Simulation summary

Calculations on a Zn atom (bonded to 3 O; to 4 O without the defect; 1.70 Å from the defect) at an O vacancy (charge 0; the missing O was bonded to 1 In and 3 Zn; nearest metals In at 1.5 Å, Zn at 1.7 Å, Zn at 2.4 Å, Zn at 2.4 Å and In at 3.4 Å) in amorphous indium-zinc oxide (1:1 In:Zn) with r²SCAN (remark: such values missed their lab check; a learned potential made the glass) yield a ⁶⁷Zn C_Q of 13.7 MHz and an asymmetry parameter of the nuclear quadrupole interaction of 0.18. With HSE06 on r²SCAN geometries, we obtain for a Zn atom (bonded to 4 O; 3.89 Å from the defect) at interstitial H (charge -1; as a hydroxyl; nearest metals Zn at 2.5 Å, Ga at 2.7 Å, In at 2.9 Å, Ga at 3.3 Å and Ga at 3.6 Å) in amorphous InGaZnO4 with a low mass density of 5.24 g cm⁻³ (remark: such values missed their lab check; a learned potential made the glass; metals trap two of the electrons, and in HSE06 such forms are almost never as stable as charge +1; includes a lasting rearrangement of the glass) a ⁶⁷Zn C_Q of -21.6 MHz. Calculations on a Zn atom (bonded to 4 O; 2.48 Å from the defect) at interstitial H (charge +1; as a hydroxyl; nearest metals Zn at 2.4 Å, Zn at 2.5 Å, In at 2.5 Å, Zn at 2.5 Å and Ga at 2.6 Å) in amorphous mixed oxide of indium, gallium and zinc in the atomic proportions 5:1:6 with r²SCAN (remark: such values missed their lab check; a learned potential made the glass) yield a ⁶⁷Zn C_Q of 25.5 MHz and an asymmetry parameter of the nuclear quadrupole interaction of 0.39. Calculations on a Zn atom (bonded to 4 O at 1.94 to 2.01 Å) in amorphous mixed oxide of indium, gallium and zinc in the atomic proportions 1:3:2 (pristine structure from quench run 4) with r²SCAN (remark: such values missed their lab check; a learned potential made the glass) yield a ⁶⁷Zn C_Q of -12.3 MHz and an asymmetry parameter of the nuclear quadrupole interaction of 0.55.